compound, method, interfacial work of separation [J m⁻²], shortest interatomic distance across the interface [Å], contact potential difference V_CPD [eV]
tantalum disilicide (0001) [P6422]/palladium monosilicide (101) [Pnma], r2SCAN+rVV10, 3.14, 2.35, -0.65